Calculated properties

At the SevenNet-l3i5 (machine-learned potential) level, V2TiTa2C5 (space group R3m, rhombohedral) (remark: without LO-TO splitting) shows a highest zone-center phonon of 695 cm-1. At the SevenNet-0 (machine-learned potential) level, Fe2Cu3Ge (space group P6_3/mmc, hexagonal) (remark: without LO-TO splitting) shows a highest zone-center phonon of 416 cm-1. According to DFT (PBEsol), AuAg4 (space group I4/m, tetragonal) (remark: without LO-TO splitting) has a highest zone-center phonon of 159 cm-1. At the DFT (PBEsol) level, CsNa2As (space group R-3m, rhombohedral) (remark: without LO-TO splitting) shows a highest zone-center phonon of 197 cm-1. According to r2SCAN meta-GGA, LuPdSn2 (space group P4/nmm, tetragonal) (remark: without LO-TO splitting) has a highest zone-center phonon of 171 cm-1. At the PET-MAD-S 1.6 (machine-learned potential) level, LaCdPb (space group P63mc) (remark: without LO-TO splitting) shows a highest zone-center phonon of 130 cm-1. According to SevenNet-0 (machine-learned potential), NbNiAs (space group P-62m, hexagonal) (remark: without LO-TO splitting) has a highest zone-center phonon of 235 cm-1. At the PET-OMat-S (machine-learned potential) level, NaMg3CdP3 (space group Pmm2, orthorhombic) (remark: without LO-TO splitting) shows a highest zone-center phonon of 342 cm-1. According to MACE-MPA-0 (machine-learned potential), SrAuSe2 (space group C2/m) (remark: doubtful: the cells may differ in a second way, such as a distortion that only some of them made, so their differences needn't come from the stated change; without LO-TO splitting) has a highest zone-center phonon of 186 cm-1. At the Stillinger-Weber (force field) level, Hg2Cd4S3Se3 (space group P3m1, trigonal) (remark: without LO-TO splitting) shows a highest zone-center phonon of 364 cm-1. At the r2SCAN+D3(BJ)-ATM level, C6H4BClF3PO2 (space group C2/c) (remark: without LO-TO splitting) shows a highest zone-center phonon of 3588 cm-1. At the PET-MAD-S 1.6 (machine-learned potential) level, Ga7Bi3As2Sb2 (space group R3m, rhombohedral) (remark: without LO-TO splitting) shows a highest zone-center phonon of 251 cm-1. According to PET-MAD-S 1.6 (machine-learned potential), Zn2Cd3SeTe4 (space group Cm) (remark: without LO-TO splitting) has a highest zone-center phonon of 196 cm-1. According to GFN1-xTB (tight binding), Al3PAs2 (space group I-4m2) (remark: without LO-TO splitting) has a highest zone-center phonon of 401 cm-1. According to r2SCAN meta-GGA, hcp Ni (space group P63/mmc) (remark: without LO-TO splitting) has a highest zone-center phonon of 295 cm-1. At the DFT (PBEsol) level, Pb2GeTe4 (space group P21/m) (remark: without LO-TO splitting) shows a highest zone-center phonon of 221 cm-1. At the DFT (PBEsol) level, VCrGaC (space group P-3m1, trigonal) (remark: without LO-TO splitting) shows a highest zone-center phonon of 735 cm-1. According to DFT (PBEsol), Na3Ba3Sb2Bi (space group P-62m, hexagonal) (remark: without LO-TO splitting) has a highest zone-center phonon of 174 cm-1. According to SevenNet-0 (machine-learned potential), CoMn2Ni6 (space group C2/m, monoclinic) (remark: without LO-TO splitting) has a highest zone-center phonon of 237 cm-1. According to DFT (PBEsol), K2NiH4 (space group I4/mmm, tetragonal) (remark: without LO-TO splitting) has a highest zone-center phonon of 1844 cm-1. At the MACE-MPA-0 (machine-learned potential) level, Pb3TaZr2O9 (space group P-3m1, trigonal) (remark: without LO-TO splitting) shows a highest zone-center phonon of 732 cm-1. At the Stillinger-Weber (force field) level, silicon (space group C2/m, monoclinic) (+1.2% biaxial strain in the (010) plane) (remark: without LO-TO splitting) shows a highest zone-center phonon of 587 cm-1. In the lab, unstrained Si (Fd-3m) shows a highest zone-centre phonon of 520 cm⁻¹ (Raman scattering). According to MACE-MPA-0 (machine-learned potential), Cu6S3Se2Te (space group R3m, rhombohedral) (remark: without LO-TO splitting) has a highest zone-center phonon of 317 cm-1. At the PET-OMat-S (machine-learned potential) level, Sr2Cr3O5 (space group Cmmm) (remark: without LO-TO splitting) shows a highest zone-center phonon of 630 cm-1. At the PET-OMAD-S (machine-learned potential) level, GeSn11 (space group P31m, trigonal) (remark: without LO-TO splitting) shows a highest zone-center phonon of 204 cm-1. At the MACE-MPA-0 (machine-learned potential) level, Nb5Ru (space group P4/mmm, tetragonal) (remark: without LO-TO splitting) shows a highest zone-center phonon of 241 cm-1. According to PET-OMat-S (machine-learned potential), YSc4Mn5 (space group P4/mmm, tetragonal) (remark: without LO-TO splitting) has a highest zone-center phonon of 198 cm-1. At the PET-OMat-S (machine-learned potential) level, CoGeNi2Si4 (space group Pmm2, orthorhombic) (remark: without LO-TO splitting) shows a highest zone-center phonon of 383 cm-1. According to DFT (PBEsol), TlHF2 (space group P63/mmc) (remark: without LO-TO splitting) has a highest zone-center phonon of 2007 cm-1. According to PET-OMat-S+D3(BJ) (machine-learned potential), In4C2SSe (space group I-4, tetragonal) (remark: without LO-TO splitting) has a highest zone-center phonon of 605 cm-1. At the DFT (PBEsol) level, BeO (space group Fm-3m) (remark: doubtful; without LO-TO splitting) shows a highest zone-center phonon of 143 cm-1. Experimentally, BeO (bromellite, P63mc) has a highest zone-centre phonon of 1097 cm⁻¹ (Raman). According to PET-MAD-S 1.6 (machine-learned potential), NbW2Al5 (space group P4/mmm, tetragonal) (remark: without LO-TO splitting) has a highest zone-center phonon of 354 cm-1.